When a surface Si atom (bonded to 3 Si and 4 Ti, and to C of the adsorbate; 0.1 Å above the adsorbate-free surface's top heavy atom) beside intact adsorbed acetone on clean (001) face of TiSi2 in the C54 structure (adsorbed at an areal density of 0.64/nm²) is calculated with r2SCAN on r2SCAN+rVV10 geometries (remark: the thin slab distorts; the surface is metastable, as it has a lower form), the Q_Bader of Si (ground state) is 0.12 e and the Bader charge on core-ionised Si, counting the hole's positive charge is -0.62 e.
We ran DFT (r2SCAN) on Zr vacancy in ZrSi2 [Cmcm] (remark: not checked against measurements; a lower path may exist) and found that its ΔVm (c axis) is 12.0 Å^3, its Vineyard attempt frequency along c is 110 THz and its magnitude of the imaginary frequency at the saddle point along c is 3.9 THz.
When a SrTiO3/SrZrO3 superlattice (perovskite structure, (001) orientation) (1 and 1 cation planes in turn, stress-free, space group Pc, pseudocubic axes a ≤ b) is calculated with r2SCAN+rVV10 (remark: not checked against measurements; the cell is polar, so this may be a frozen ferroelectric's response; omits the quantum motion that keeps real SrTiO3 non-polar), the ionic polarization P_ion (nominal charges) is 14.4 μC/cm².
When zinc-doped cubic rocksalt GaN (12.5% of cation sites) with a compensating nitrogen deficiency of 4.17% of the N sites (cell and ions relaxed to zero stress, single Ga42Zn6N46 SQS cell) is calculated with HSE06 on r2SCAN+rVV10 geometries (remark: not checked against measurements), the ΔEv relative to wurtzite (anion alignment) is 0.13 eV and the ΔEc relative to wurtzite (anion-aligned) is 0.52 eV.